When the (100) surface of Ni3GeSi2 (P21/m) (11.4 Å film) is calculated with hybrid DFT (HSE06), the electron work function is 4.78 eV.